First-principles data

| compound | symmetry | functional | density of states within about 0.4 eV of the Fermi level [states/eV per atom] |
|---|---|---|---|
| hexagonal Mo$_2$N$_3$W | P6$_3$/mmc | r²SCAN | 0.440 |